DFT results

a-In-Ga-O (cation ratio In:Ga = 1:5), Ga atom (bonded to 4 O at 1.85 to 1.89 Å) (the 3rd highest in coupling of 3 such), no defects, quench #7
functional: r2SCAN with semicore states
remark: such values missed their lab check; a learned potential made the glass
⁷¹Ga quadrupolar coupling constant C_Q: 10.5 MHz

CH3CCH adsorbed on Ir(100)
functional: rev-vdW-DF2
remark: this method missed its lab check
chemisorption or physisorption energy (negative if bound): -3.70 eV
formation energy relative to CH4(g) and H2(g): 1.14 eV

adsorbed CH3N → adsorbed CH2N + adsorbed H on θ-CuAl2(101) with Al/Cu termination
functional: optB88-vdW//rev-vdW-DF2
remark: the same calculation in rev-vdW-DF2 missed its lab check
activation energy from the adsorbed reactant: 1.41 eV

clean (110) surface of molybdenum, gain peak (mostly the N-C stretch of CH3 bonded to N) in the infrared difference spectrum (after less before, reacting groups only, field normal to the surface, 20 cm-1 line width) of the step NMe2* → MeN=CH2* + H* (earlier: NMe2 is adsorbed alone), in-plane cell area of 1.1 nm²
functional: r2SCAN+rVV10
remark: not checked against measurements; the product may have lower forms
IR intensity increase ΔI per cell, as one line of the same peak height: 6.7 km/mol

a-Ga-Zn-O (cation ratio Ga:Zn = 1:1), O atom (neighbours Ga at 1.87 Å (which has 4 O), Ga at 1.90 Å (3 O), Zn at 2.05 Å (4 O); 2.06 Å from the defect) at an O vacancy (charge 0; the missing O was bonded to 2 Ga and 1 Zn; nearest metals Ga at 1.4 Å, Zn at 1.9 Å, Ga at 2.0 Å, Ga at 3.3 Å and Ga at 3.4 Å), broadening width 1 eV, energies corrected to reproduce the experimental peak in ZnO
functional: r2SCAN with a full core hole
remark: such values missed their lab check; a learned potential made the glass
O K-edge absorption onset at a cross section of 0.25 Mb: 531.64 eV
centroid energy of the O K-edge absorption spectrum between 528 and 548 eV: 538.52 eV
energy position E_max of the only O K-edge XAS maximum: 534.7 eV

Ga2O3 in the amorphous state, O atom (bonded to 3 Ga; 3.14 Å from the defect) at an O vacancy holding two H (charge +2; as one H on metal and a hydroxyl; the missing O was bonded to 3 Ga; nearest metals Ga at 1.8 Å, Ga at 1.8 Å, Ga at 2.3 Å, Ga at 2.9 Å and Ga at 3.3 Å)
functional: DFT (r2SCAN)
remark: not checked against measurements; a learned potential made the glass; without the cell's charged background, about 0.2 eV higher per unit of positive charge; with the core hole its sign may differ
O 1s XPS binding energy shift (initial-state approximation) referenced to the mean of all O sites in the defect-free film: 0.19 eV
O 1s binding energy shift without final-state effects, relative to the same atom in the absence of the defect: 0.29 eV

InAl3P4 [P-43m], Pb on In's site, an ordered alloy
functional: hybrid DFT (HSE06)
remark: a lower state may be missing; this method missed its lab check on levels
spectral width of the emission at T = 300 K (h⁺ capture, initial q = 0): 0.28 eV

(111) face of bare aluminum, ordered monolayer of the amine C6H7N (R-NH2 → RNH2*, R = phenyl), 4.84 molecules/nm², 2 per cell
functional: optB88-vdW on rev-vdW-DF2 geometries
remark: this kind of calculation missed its lab check; such changes were mostly too negative; noisy by about 0.05 eV; a thicker slab binds a little more weakly; not every molecule is bonded to the surface
work function shift ΔΦ on coating: -1.52 eV

monolayer Al2S2Se in the α-In2Se3 structure with atomic sequence S–Al–Se–Al–S from bottom to top, octahedral-metal form with centred middle anion (AbCaB), at the polar phase's lattice
functional: DFT (r2SCAN)
remark: not checked against measurements
ΔE relative to the polar phase: 149.02 meV per 5-atom cell

P-doped anatase TiO2 (4 P on Ti sites and 1 Ti vacancy per 12 formula units), space group P1, fully optimized lattice, most stable atomic arrangement found
functional: DD-PBE0 on r2SCAN+rVV10 geometries
remark: not checked against measurements; the anatase cell is partly reconstructed
calculated bandgap: 4.66 eV

an O vacancy near the interface of Al2O3 on In0.5Ga0.5As(110), 0.3 Å into the amorphous Al2O3 from interface 1, the upper (110) face of In0.5Ga0.5As against Al2O3, at a site bonded to 2 Al + 1 Ga
functional: hybrid DFT (HSE06)
remark: one site in one model
integrated spin density in charge state 0: 0.00 Bohr magnetons
shortest distance between neighbouring atoms across the vacancy, Al-Ga, charge state 0: 2.58 Å

Zr–N bond cleavage in Zr(OH)3-NH2 (a cluster model of an oxidized zirconium nitride surface) by HCl in aqueous solution, explicit solvation by 3 extra waters, 1 molar etchant in preassociated form, bond from metal to entering group formed first
functional: ωB97M-V/SMD//B3LYP-D4
remark: this method missed its lab check; the metal has fewer neighbors than in many solids, so may react far more easily than its film; the metal may hold too few waters; ωB97M-V's barriers on metals are below measured ones
gas-phase electronic term ΔE‡_gas of the Gibbs energy of activation at 25 °C: -17.6 kJ mol⁻¹
implicit solvation term in ΔG‡ (25 °C): 62.4 kJ mol⁻¹
ΔG‡ − ΔH‡ at 25 °C (entropic term, −TΔS‡): 6.1 kJ mol⁻¹

gas-phase reaction of Zr(N(CH3)2)4 with HCl to form Zr(N(CH3)2)3Cl and HN(CH3)2
functional: ωB97M-V//ωB97X-D3(BJ)
remark: this method missed its lab check on transition metals' reaction enthalpies
ΔrH(298 K): -119.8 kJ mol⁻¹
ΔrG(100 °C, 1 bar): -126.6 kJ mol⁻¹
ΔrG(200 °C, 1 bar): -129.0 kJ mol⁻¹
ΔrG(300 °C, 1 bar): -131.4 kJ mol⁻¹
ΔrG(400 °C, 1 bar): -133.7 kJ mol⁻¹

Ta-decorated Σ11 (332)[1-10] STGB of FCC Cu, substitutional at Cu site, 3.34 solute atoms/nm²
functional: r2SCAN + Landauer transport
remark: this method missed its lab check on pure metals' clean boundaries; may not be converged
increase in resistance-area product over the clean boundary: 0.295 fΩ m²
Sharvin-corrected specific resistance: 0.478 fΩ m²
mean electron reflectivity: 34.9 %
Landauer conductance per unit area: 0.7307 ×10¹⁵ S/m²

hydroxylated (-111)-oriented monoclinic HfO2 surface with 2.3 × 10¹⁴ terminal and 2.3 × 10¹⁴ bridging OH per cm², band of the Hf-O stretch of OH bonded to Ga and Hf (mixed with the Ga-O stretch of OH bonded to Ga and Hf; one mode per cell) at the reacting site after the step O-H* + GaEt3 → O-GaEt2* + C2H6, in-plane cell area of 1.3 nm²
functional: rev-vdW-DF2
remark: the product may have lower forms
average length of the stretching bonds: 2.139 Å

transition state in the aqueous cleavage of the Al-N bond of Al(OH)2(H2O)-NHAl(OH)2(H2O) (a cluster model of AlN) by water (helped by NH3), 3 further explicit waters, etchant at 1 mol/L, hydrolysis; at this point: Al-N breaks
functional: B3LYP-D4/C-PCM
Al(central)–N(leaving) bond length: 2.913 Å
imaginary frequency (absolute value): 112 cm^-1

cubic SrTiO3 [Pm-3m], Li on Sr's site
functional: DFT (r2SCAN)
Li–O nearest-neighbour bond length for charge +1: 2.08 Å
off-center displacement of Li (charge state +1): 0.72 Å

vapor-phase oxidative addition (OA) step Pt(CH3)2(CO)2 + CH4 → PtH(CH3)3(CO)2
functional: r2SCAN-D4//ωB97X-D3(BJ)
remark: the same calculation in ωB97M-V missed its lab check on transition metals' reaction enthalpies; the path may end in a higher isomer of the product
ΔrH(298 K): 134.2 kJ mol⁻¹

2H-Se2W, N(Se)–P(Se) pair, 2H polytype, at the measured lattice, charge 0, C1 symmetry, local vibrational mode: the 5th highest of 7
functional: DFT (r2SCAN)
mode kinetic energy fraction on the defect P: 0.88
mode KE fraction on one W (2.41 Å from defect P): 0.08
mode KE fraction on one W (2.40 Å from defect P): 0.03
angle of the mode eigenvector to the crystallographic c axis at the defect's phosphorus atom: 83 degrees

SiH3N(CH3)2 adsorbed on a silicon-terminated NbSi2(10-12) slab precovered with 5.2 iodine atoms per nm², in-plane cell area 1.53 nm²
functional: RPBE//rev-vdW-DF2
remark: the same calculation in rev-vdW-DF2 missed its lab check on clean surfaces; an adsorbed state may be short-lived
chemisorption or physisorption energy (negative if bound): 0.96 eV

antipolar orthorhombic (Pbca) HfO2 with Si on 3.12% of the cation sites and Ti on 3.12% of the cation sites, stress-free, one quasi-random Hf30SiTiO64 cell
functional: r2SCAN+rVV10
average effective coordination number of O: 3.3
mean interatomic distance from O to its bonded neighbors: 2.104 Å

Mg/Ti co-substituted wurtzite AlN with cation-site fractions of 8.33% Mg and 8.33% Ti, (0001) film, equibiaxial strain +2%, one SQS realization (Al40Mg4Ti4N48), lowest unconstrained path found for polarization switching in 48 f.u.
functional: DFT (LDA)
remark: not checked against measurements
polarization switching barrier: 71.0 meV per formula unit

initially clean m-ZrO2(001) with 0.9 HBr/nm² adsorbed (rearranged structure), surface area of 1.07 nm² per cell
functional: r2SCAN+rVV10
remark: from a provisional projection
average ICOHP of the H-O bonds for added H coordinated to 1 O: -9.31 eV
avg. H-O bond order from ICOBI, added H on 1 O: 0.79

clean NiSi(010) slab (Miller indices referred to the Pnma cell with b shortest), C atom (bonded to H, 2 C and Mg; one of 5 alike) of adsorbed MgCp2 (with a ligand detached from its metal), coverage 0.89 × 10¹⁴ cm⁻²
functional: r2SCAN on r2SCAN+rVV10 geometries
remark: the thin slab distorts; the surface is metastable, as it has a lower form; partly dissociated, with a bond stretched by over 18%; at best metastable, as a reacted form is lower; a charge-transfer final state, so the main line may lie higher
q_Bader(C) with the core hole (hole charge included): -1.30 e
Bader electrons gained by the adsorbate upon core-hole creation (overestimates the charge transfer): 0.50